Calculated properties

Q: What does r²SCAN on r²SCAN+rVV10 geometries give for one CH4 molecule in amorphous organosilicate dielectric (SiCOH) with a CH2 bridge fraction of 0.25 (model composition Si32C16O48H32) (min.-energy site, 1 cell, d(center–nearest atom) = 3.17 Å in pristine glass, min. contact d(H···H) = 2.69 Å) (remark: not checked against measurements; the glass is a bond-switching model)?
A: The E(host + dissolved gas) − E(host) − E(free gas) is -0.11 eV.

Task: estimate the transition-state theory on ωB97M(2)//PBE0-D3(BJ) result for the gas-phase reaction ZnCl(OEt) → ZnCl(OH) + C2H4 (remark: not checked against measurements).
Answer: log10 of the HPL rate constant k∞ in s⁻¹ at 200 °C -14.8, log10 of the HPL rate constant k∞ in s⁻¹ at 300 °C -9.9 and log10 of the HPL rate constant k∞ in s⁻¹ at 400 °C -6.4

Task: estimate the DFT-r2SCAN result for delafossite CoPdO2 (R-3m).
Answer: a (hexagonal axes) 2.825 Å and lattice parameter c (hexagonal setting) 17.744 Å

Task: estimate the CCSD(T)-corrected RPA+rSE//r²SCAN+rVV10 result for adsorbed CO on Si(111):H with every surface Si site bearing one H (adsorbed as the whole molecule, 0.87 per square nanometre) (remark: not checked against measurements).
Answer: adsorption energy (negative if bound) -0.07 eV

Q: What does DFT-r2SCAN give for a C atom occupying an O lattice site paired with a Sr atom occupying a Hf lattice site in ordered Hf0.5Zr0.5O2 (Pc, no. 7) (polar orthorhombic phase, Hf and Zr in alternate (001) planes, charge +4, at a 3-fold site of O, C1 symmetry, local vibrational mode: the 2nd highest of 5) (remark: its lab check passed, but had no case like this; the structure changed as it relaxed)?
A: The harmonic isotope shift ν(¹³C) − ν(¹²C) for substitution of the defect C atom is -40.5 cm⁻¹.

Q: What does B2GP-PLYP-D3(BJ)//ωB97X-D3(BJ) give for the gas-phase dissociative electron attachment e⁻ + TaMe2 → TaMe + CH3⁻ (remark: not checked against measurements; spin-contaminated)?
A: The thermochemical threshold Eth(0 K) is 3.07 eV.

Q: What does ωB97M-V//ωB97X-D3(BJ) give for gaseous HNCO (name: isocyanic acid) (remark: the ion is at best metastable)?
A: The carbon 2p content of the orbital containing the added electron in the relaxed negative ion is 28 %, the oxygen 2p content of the orbital containing the added electron in the relaxed negative ion is 21 %, the nitrogen 2p content of the orbital containing the added electron in the relaxed negative ion is 16 %, the carbon 2s content of the orbital containing the added electron in the relaxed negative ion is 15 %, the fraction of the relaxed anion's excess-electron orbital outside the occupied free-atom shells is 20 % and the root-mean-square (RMS) radius of the orbital occupied by the extra electron in the geometry-optimized anion is 1.8 Å.

Q: What does PBE0-D3(BJ) give for the gas-phase reaction SiH3Cl + H2O → SiH3(OH) + HCl?
A: The heat of reaction at 298 K (ΔH, negative if exothermic) is 11.0 kJ mol⁻¹ and the entropy of reaction at 298 K and 1 bar is 5 J/(mol K).